- Ag2AlGaSe4 in #82: r²SCAN and r²SCAN+rVV10 electronic dielectric constant 6.86, ionic permittivity 2.46, refr. index 2.62, optical anisotropy Δn 0.052, normal-incidence reflectivity from ε∞ 0.200, electronic contribution to the polarizability 30.8 Å³ per formula unit
- MnIn2Zr2S6 in C2/m: r²SCAN and PBEsol+U (remark: has imaginary modes) electronic dielectric constant 10.8, ionic permittivity 40.8, refr. index 3.29, optical anisotropy Δn 0.271, normal-incidence reflectivity from ε∞ 0.285, electronic contribution to the polarizability 48.5 Å³ per formula unit
- AlCu2GaSe4 in #82: r2SCAN electronic dielectric constant 8.12, ionic permittivity 2.13, refr. index 2.85, optical anisotropy Δn 0.001, normal-incidence reflectivity from ε∞ 0.231, electronic contribution to the polarizability 29.2 Å³ per formula unit [observed: CuAl0.5Ga0.5Se2 (alloy, I-42d): electronic permittivity 5.44 (single crystal, along c, from reflectivity at 3000-4000 cm-1, infrared reflectivity)]
- AgBa2O6W in #12: HSE06 electronic dielectric constant 5.95, refr. index 2.44, optical anisotropy Δn 0.579, normal-incidence reflectivity from ε∞ 0.175, electronic contribution to the polarizability 21.7 Å³ per formula unit
- Ba2Zn3As2O2 in I4/mmm: r2SCAN electronic dielectric constant 8.60, ionic permittivity 13.9, refr. index 2.93, optical anisotropy Δn 0.184, normal-incidence reflectivity from ε∞ 0.241, electronic contribution to the polarizability 29.6 Å³ per formula unit
- caesium iodate in #160: HSE06 electronic dielectric constant 3.07, refr. index 1.75, optical anisotropy Δn 0.111, normal-incidence reflectivity from ε∞ 0.075, electronic contribution to the polarizability 10.0 Å³ per formula unit
- K2CdPb in Cmcm: r2SCAN electronic dielectric constant 13.2, ionic permittivity 5.10, refr. index 3.64, optical anisotropy Δn 0.611, normal-incidence reflectivity from ε∞ 0.323, electronic contribution to the polarizability 29.7 Å³ per formula unit
- SbB2O4F in P32: HSE06 electronic dielectric constant 3.39, refr. index 1.84, optical anisotropy Δn 0.057, normal-incidence reflectivity from ε∞ 0.088, electronic contribution to the polarizability 8.95 Å³ per formula unit